First-principles data

Compound; System; Theory; Remark; Initial-state Zn 1s binding-energy shift (relative to its element's mean in the defect-free film) [eV]; Initial-state Zn 1s binding-energy shift (relative to the same atom without the defect) [eV]
InGaZnO4 quenched into the amorphous state at 270 K ps⁻¹; "Zn atom (bonded to 4 O; 2.97 Å from the defect) at interstitial H (charge -1; as a hydroxyl; nearest metals Zn at 2.5 Å, Ga at 2.8 Å, In at 2.9 Å, Zn at 3.0 Å and Ga at 3.1 Å)"; DFT-r2SCAN; "not checked against measurements; a learned potential made the glass; metals trap two of the electrons, and in HSE06 such forms are almost never as stable as charge +1; includes a lasting rearrangement of the glass; without the cell's charged background, about 0.2 eV higher per unit of positive charge; with the core hole its sign may differ"; 0.10; -0.30